Simulation summary

| crystal | space group | system | functional | frequency ω at which the normalized cumulative κL reaches 50% [cm⁻¹] | frequency ω at which the normalized cumulative κL reaches 90% [cm⁻¹] |
|---|---|---|---|---|---|
| high-temperature monoclinic BiPO4 | - | calculated at 600 K | r²SCAN | 53 | 509 |
| BaCuFeF7 | Cc, #9 | calculated at 300 K | r²SCAN+U | 39 | 130 |